filled β-cristobalite-type CsTaN2 (space group Fd-3m, #227) by optB88-vdW (remark: without LO-TO splitting) → top zone-centre optical mode 1118 cm^-1
tetragonal Y2RuZnC (space group P4/mmm, #123) by HSE06 (remark: without LO-TO splitting) → top zone-centre optical mode 696 cm^-1